Calculated properties

[RPBE] Ta_2 on NH-terminated TiN(111), NH filling every site of the next N layer, most stable structure found, including reactions with the surface (remark: the same calculation in r2SCAN+rVV10 missed its lab check; it reacts with the surface, and a lower structure may well be missing; an idealized termination): Eb = [n E_adatom/slab − E_cluster/slab − (n − 1) E_slab]/n = 0.07 eV, formation energy per atom relative to the bulk metal = -0.15 eV
[HSE06+D3(BJ)//r²SCAN+rVV10] Re2 cluster adsorbed on monolayer MoSe2, lowest-energy geometry found, no chemical reaction with the support (remark: the same calculation in r2SCAN+rVV10 missed its lab check; rests on an intact structure that is metastable against reacting with the surface): Eb = [n E_adatom/slab − E_cluster/slab − (n − 1) E_slab]/n = 1.34 eV, energy required to detach a single atom from the cluster onto the bare surface as an isolated adatom = 2.69 eV, cohesive energy per atom of the adsorbed cluster, including its bonding to the surface, vs. free atoms (positive = bound) = 2.59 eV
[rev-vdW-DF2] Zn ad-cluster of 2 atoms on a freestanding MoS2 sheet one layer thick, lacking one in 16 of its top S atoms, lowest-energy geometry found, no chemical reaction with the support (remark: the same calculation in r2SCAN+rVV10 missed its lab check; each separated part has a vacancy of its own; a cluster changed between flat and heaped in this method; the flat form isn't level): Eb = [n E_adatom/slab − E_cluster/slab − (n − 1) E_slab]/n = 0.13 eV, energy required to detach a single atom from the cluster onto the bare surface as an isolated adatom = 0.27 eV
[r²SCAN+rVV10] Sb_4 on H-terminated Si(100)-(2×1), one H per dimer atom, lowest-energy geometry found, no chemical reaction with the support (remark: this method missed its lab check; a much lower form may have been missed; rests on an intact structure that is metastable against reacting with the surface; the flat form isn't level): Eb = [n E_adatom/slab − E_cluster/slab − (n − 1) E_slab]/n = 2.14 eV, energy required to detach a single atom from the cluster onto the bare surface as an isolated adatom = 3.62 eV, energy cost of dividing into two surface-bound clusters with 2 and 2 atoms = 3.27 eV
[DFT (PBEsol)] Pd_2 on clean distorted-cubic TaN(100), lowest-energy geometry found, no chemical reaction with the support (remark: the same calculation in r2SCAN+rVV10 missed its lab check; a soft, vacancy-free slab, unlike the real crystal): Eb = [n E_adatom/slab − E_cluster/slab − (n − 1) E_slab]/n = 0.24 eV, energy required to detach a single atom from the cluster onto the bare surface as an isolated adatom = 0.49 eV, formation energy per atom relative to the bulk metal = 0.85 eV, cohesive energy per atom of the adsorbed cluster, including its bonding to the surface, vs. free atoms (positive = bound) = 3.60 eV